Computed values

| Compound | Space group | Case | Functional | Remark | Result |
|---|---|---|---|---|---|
| trigonal RbGeVCl6 | P312 | (11-20)-oriented surface, 6.5 Å film | GGA-PBEsol | - | maximum spin magnetic moment on a single atom 1.671 Bohr magnetons |
| monoclinic Mo3Hf2Si4 | P21/c | - | GGA-PBEsol | - | lowest zone-center optical phonon frequency (negative if imaginary) 99.08 cm-1 |
| rhombohedral Ni2Co3 | R-3m | (11-20)-oriented surface, 3.7 Å film | GGA-PBEsol | - | density of states N(E) averaged over approximately E_F ± 0.2 eV 1.440 states/eV per atom; spin polarisation near the Fermi level -77.09 %; maximum spin magnetic moment on a single atom 1.919 Bohr magnetons |
| tetragonal CuPd4 | I4/mmm | - | HSE | - | theoretical bandgap energy 0.00 eV |
| BaGa2Se4 | Cccm | - | PET-MAD-S 1.6 (machine-learned potential) | - | modulus of rigidity (Hill average) 17.08 GPa; Young's modulus (Voigt–Reuss–Hill average) 42.93 GPa; Poisson's ratio (Voigt–Reuss–Hill average) 0.257; longitudinal wave velocity of the polycrystalline aggregate 3.301 km s⁻¹; polycrystalline transverse sound velocity 1.887 km s⁻¹; θ_D from the mean sound velocity 202.4 K |
| CsCuBr3 | C2221 | neutral Cu vacancy, 40-atom cell | GGA-PBEsol | doubtful | total magnetic moment per cell 0.365 Bohr magnetons; maximum spin magnetic moment on a single atom 0.319 Bohr magnetons |
| monoclinic In2MgS2Te2 | C2 | - | GGA-PBEsol | - | modulus of rigidity (Hill average) 13.95 GPa; Young's modulus (Voigt–Reuss–Hill average) 35.91 GPa; maximum zone-centre vibrational frequency of the computational cell 315.7 cm-1; Poisson's ratio (Voigt–Reuss–Hill average) 0.288; longitudinal wave velocity of the polycrystalline aggregate 3.199 km s⁻¹; polycrystalline transverse sound velocity 1.747 km s⁻¹ |
| tetragonal FeTa5 | P4/mmm | - | BEEF-vdW | - | net spin moment 0.07 μB/atom |
| tetragonal AuKC2 | P4/mmm | (110)-oriented surface, 9.0 Å film | GGA-PBEsol | - | surface energy σ 0.15 J/m^2 |
| rhombohedral AlGa5N4P2 | R3 | Fe_Ga defect (next to 4 N), 1 in 10 | r²SCAN | - | substitution energy E_sub 1.30 eV |
| orthorhombic BaH2TeO2F4 | Pmn21 | (100)-oriented surface, 12.3 Å film | HSE | - | surface energy σ 0.15 J/m^2 |
| triclinic TiMgO3 | P-1 | (001)-oriented surface, 10.1 Å film | sX-LDA | - | conduction band minimum below the vacuum level 3.26 eV |
| MgBa2AsSb | - | (100) film, about 10 Å thick (on the ordered crystal's own axes), with Sr for the outermost Ba | HSE | - | valence band maximum below the vacuum level 3.94 eV |
| tetragonal Bi3SnIn12 | P4/mmm | V_In^0 defect (site 5 of 5), 32-atom cell, from the pure elements | DFT-LDA | doubtful: it includes the strain energy of another functional's geometry | defect formation enthalpy ΔH_f 0.32 eV |
| TaRh2Al | P4/mmm | (110) surface, 10.2 Å film | r²SCAN | - | nearest-neighbor distance averaged over all atoms 2.597 angstrom; film thickness measured between the outermost atomic centers 8.408 angstrom; minimum nearest-neighbour distance 2.538 angstrom |
| monoclinic Pb4STe3 | C2/m | (100)-oriented surface, 7.3 Å film | DFT-LDA | - | work function φ 5.13 eV |